First-principles data

Ge6SSe4Te (#156) by MVS (remark: doubtful: the gap is so narrow that the bands may be inverted) → electron effective mass 0.16 electron masses
AgCaAsS4 (I-4) by AM05 → electron effective mass 0.36 electron masses
Rb2CaZnF6 (Fm-3m) by rev-vdW-DF2 → electron effective mass 0.51 electron masses
ordered CuGaSe1.5S0.5 (#5) by DFT (PBEsol) → electron effective mass 0.05 electron masses
CaSe3 (#41) by mTASK → electron effective mass 0.51 electron masses
B2NP (#31) by HSEsol (remark: doubtful) → electron effective mass 0.36 electron masses
RuLaNaH6 (#216) by DFT (PBEsol) → electron effective mass 0.69 electron masses
Al3BP3As (#25) by DFT (r2SCAN) (remark: doubtful) → electron effective mass 0.32 electron masses
GaPSiSe (#156) by MGGAC → electron effective mass 0.45 electron masses
Al4Ag4S5O3 (#1) by DFT (PBEsol) → electron effective mass 0.26 electron masses
Si3Ge2Sn (Imm2) by DFT (r2SCAN) → electron effective mass 0.27 electron masses
ordered Hg0.4Mg0.6S0.4Te0.6 (#44) by DFT (PBEsol) → electron effective mass 0.08 electron masses
Ga2MgO4 (#63) by DFT-LDA → electron effective mass 0.26 electron masses
BaMgTl2Cl6 (R-3) by DFT (r2SCAN) (remark: doubtful) → electron effective mass 1.01 electron masses
ordered Cd0.5Hg0.25Zn0.25Se0.5S0.5 (#25) by DFT (PBEsol) → electron effective mass 0.05 electron masses
NaCsS (#166) by DFT (PBEsol) → electron effective mass 0.32 electron masses
ordered In0.25Ga0.75Te0.5Se0.5 (#160) by r2SCAN+D4 → electron effective mass 0.12 electron masses
Zn4SeS3Br4 (#1) by r2SCAN+D3(BJ) → electron effective mass 0.45 electron masses
CuYNa2I5Br (#1) by r2SCAN+D3(BJ)-ATM (remark: doubtful) → electron effective mass 1.32 electron masses
ZnAl4As4S (R3m) by DFT (r2SCAN) → electron effective mass 0.34 electron masses
Tl2MgCaCl6 (#148) by r2SCAN+rVV10+SOC → electron effective mass 0.82 electron masses
HgZn2Mg3S6 (#156) by DFT (PBEsol) → electron effective mass 0.19 electron masses
Na2GeSeTe (#11) by DFT (PBEsol) → electron effective mass 0.25 electron masses
Ca4AsSbO (#107) by DFT (PBEsol) → electron effective mass 0.23 electron masses